DFT results

At the r²SCAN + T-matrix and Boltzmann transport level, Pt incorporated on the Si sublattice in zinc-blende SiC (charge state +1, 1 unpaired electron, free-carrier scattering neglected, defect concentration 1 × 10²⁰ cm⁻³) (remark: this method missed its lab check on dopants that give free carriers; the defect's scattering is probably a little low; leaves out scattering by the defect's spin or reorientation; rough, as its electronic state depends on the k-points; sensitive to a small gap between the defect's levels) shows a lattice thermal conductivity at 300 K (with only the defect's force-constant change) of 106 W/(m K).